Ba₂ZrPdO₆ in Fm3̄m, #225, Zr-site Ta, site fraction 1/4 / r²SCAN (remark: doubtful) / total spin moment m_s of the cell 0.407 μ_B / largest single-site spin moment (m_max) 0.099 μ_B